According to r²SCAN, the K–CdZnTe2(110) interface has an interface energy of -1.89 J/m².
According to r²SCAN, the WGe2–InGaAs2(110) interface has an interface energy of 1.33 J/m².
At the r²SCAN level, the Tl–CdZnTe2(110) interface shows an interface energy of 0.122 J/m².
According to r²SCAN, NiSi2 on Ga2AsSb(001) has an interface energy of 0.997 J/m².
At the r²SCAN level, the Ni–AlAs(001) interface shows an interface energy of 0.914 J/m².
According to r²SCAN, the RuO2–GaAs(100) interface has an interface energy of -1.68 J/m².
According to r²SCAN, the Nb3Ge–Si(100) interface has an interface energy of 0.593 J/m².
According to r²SCAN, the Sr–InAlAs2(110) interface has an interface energy of -2.47 J/m².
According to r²SCAN, the Pt2Si–InGaAs2(001) interface has an interface energy of 0.905 J/m².
According to r²SCAN, the Lu–Cd2SeTe(001) interface has an interface energy of -2.14 J/m².
According to r²SCAN, the Ho–GaSb(110) interface has an interface energy of -2.47 J/m².
According to r²SCAN, the NbB2–GaP(100) interface has an interface energy of 1.03 J/m².
According to r²SCAN, the PtSi–Si(110) interface has an interface energy of 0.776 J/m².
According to r²SCAN, the Pd2Si–BP(110) interface has an interface energy of 1.99 J/m².
According to r²SCAN, ZrN on ZnSe(110) has an interface energy of 1.05 J/m².
According to r²SCAN, the PtGe2–Si(110) interface has an interface energy of 0.227 J/m².
According to r²SCAN, the IrO2–Si(110) interface has an interface energy of -6.11 J/m².
According to r²SCAN, the K–SiGe(100) interface has an interface energy of -0.0815 J/m².
According to r²SCAN, the Pt2Si–InAs(100) interface has an interface energy of 0.925 J/m².
At the r²SCAN level, TaSi2 on AlGaAs2(110) shows an interface energy of 1.48 J/m².
According to r²SCAN, the RhSi–Ge(100) interface has an interface energy of 1.15 J/m².
According to r²SCAN, the Pb–InP(110) interface has an interface energy of 0.630 J/m².
At the r²SCAN level, Pt on InAs(110) shows an interface energy of -0.279 J/m².
According to r²SCAN, Ti5Si3 on Ga2AsSb(001) has an interface energy of 0.485 J/m².